crystal, case, method, remark, result
bcc Mo Σ33 (33.6°) asymmetric grain boundary (-2 -13 5)/(-3 -3 2) with an C interstitial, "site ranked 32 of 76 by stability with a machine-learned interatomic potential (1 = most stable), 0.72 solute atoms/nm²", r2SCAN + Landauer transport, this method missed its lab check on pure metals' clean boundaries, excess specific resistance relative to the clean boundary 0.037 fΩ m²; area-specific resistance 0.875 fΩ m²; mean electron reflection probability for incidence from the (-2 -13 5) grain 51.9 %; mean electron reflection probability for incidence from the (-3 -3 2) grain 51.2 %; Landauer conductance per unit area 0.5888 ×10¹⁵ S/m²
N-decorated (20-21)[1-210] symmetric tilt grain boundary in hcp Ru, "interstitial segregant, 1.39 atoms/nm² of boundary", PBEsol + Landauer transport, the same calculation in r2SCAN missed its lab check on pure metals' clean boundaries; may not be converged, excess specific resistance relative to the clean boundary 0.020 fΩ m²; area-specific resistance 0.492 fΩ m²; mean probability of electron backscattering at the interface 42.3 %; Landauer conductance per unit area 0.8611 ×10¹⁵ S/m²
F at the Σ5 (310)[001] symmetric tilt grain boundary in fcc Cu, "substituting for Cu, 1.24 solute atoms per nm²", LAK + Landauer transport, the same calculation in r2SCAN missed its lab check on pure metals' clean boundaries; may not be converged, excess specific resistance relative to the clean boundary 0.109 fΩ m²; area-specific resistance 0.266 fΩ m²; mean probability of electron backscattering at the interface 23.3 %; Landauer conductance per unit area 0.8751 ×10¹⁵ S/m²